SnPt₂Ca₂ [C2/m], point defect In(Sn), 1 in 6 | HSE06 | substitution energy 0.25 eV
ZrTiCSe [P63mc], Si substituting for C, 1 in 8 | HSE06 | substitution energy 1.95 eV
SnInSc₄C₂ [P6̄m2], point defect Nb(Sc) (site 1 of 2), 1 in 16 | r²SCAN+D3(BJ)-ATM+SOC | substitution energy 0.28 eV
Ge₆Si₅C [Pm], point defect Bi(Ge) (site 2 of 6), 1 in 12 | SG4 (remark: doubtful: it includes the strain energy of another functional's geometry) | substitution energy 1.48 eV
Ru₂SrGeAs [I4mm], point defect Cu(Ru), 1 in 10 | MACE-MPA-0 (machine-learned potential) | substitution energy 0.76 eV
SnHfS₂Te₂ [Imma], point defect As(Te), 1 in 8 | PBEsol | substitution energy 0.96 eV
NiNb₄As [P4/mcc], point defect Zr(Nb), 1 in 16 | r²SCAN | substitution energy -0.33 eV
MoW₃Se₃Te₅ [P3m1], point defect Sb(W) (next to 6 Se), 1 in 9 | HSE06 (remark: doubtful: it includes the strain energy of another functional's geometry) | substitution energy 3.27 eV
TaP (tantalum monophosphide) [I4₁md], point defect S(P), 1 in 18 | PBEsol | substitution energy -0.17 eV
Cu₃MoTe₄ [P4̄3m], point defect I(Te), 1 in 16 | SG4 | substitution energy 0.61 eV
Cu₂C₃S₃ [P1̄], point defect Ge(C) (site 3 of 3), 1 in 12 | HSE06 (remark: doubtful: it includes the strain energy of another functional's geometry) | substitution energy 2.40 eV
GaInScN₃ [C2/m], point defect Al(Ga) (site 1 of 2), 1 in 4 | WC (remark: doubtful: it includes the strain energy of another functional's geometry) | substitution energy -2.11 eV
Sn₃GaAg₄Sr₂ [C222], point defect Ba(Sr), 1 in 6 | r²SCAN+SOC (remark: doubtful: it includes the strain energy of another functional's geometry) | substitution energy -0.16 eV
BaCo2P4 [I4/mmm], Cu substituting for Co, 1 in 8 | HSE06 (remark: doubtful: it includes the strain energy of another functional's geometry) | substitution energy 0.19 eV
L12 Pd₃Ti, point defect Au(Ti), 1 in 8 | HSE06 (remark: doubtful) | substitution energy 1.52 eV
hexagonal WSi2 [P6222], Gd substituting for W, 1 in 9 | mBEEF (remark: doubtful: it includes the strain energy of another functional's geometry) | substitution energy 1.77 eV
C11b AlCr₂ [I4/mmm], point defect Zn(Al), 1 in 9 | MACE-MPA-0 (machine-learned potential) | substitution energy 0.84 eV
Ti₃Hf₂CN₄ [I4mm], point defect P(N) (site 2 of 4), 1 in 20 | PBEsol | substitution energy 4.43 eV
Cr₂WNb [P4/mmm], point defect Hf(W), 1 in 8 | SG4 (remark: doubtful: it includes the strain energy of another functional's geometry) | substitution energy 0.34 eV
Co₂NiSe₄ [I4₁/amd], point defect P(Se), 1 in 16 | r²SCAN+rVV10+SOC (remark: doubtful: it includes the strain energy of another functional's geometry) | substitution energy 0.51 eV
TaMo2CrN2 [P4mm], Pb substituting for Ta, 1 in 4 | PET-OMat-S (machine-learned potential) | substitution energy 6.03 eV
CrMo₂VO₆ [R3], point defect Mn(Cr), 1 in 4 | PBEsol | substitution energy 0.57 eV
IrCa₄O₆ [R3̄c], vanadium substituting for iridium, 1 in 4 | r²SCAN | substitution energy -5.64 eV
BiGa₄Au₃Sr₂ [C222], point defect Pd(Au) (5-fold site), 1 in 9 | HSE06 | substitution energy -0.53 eV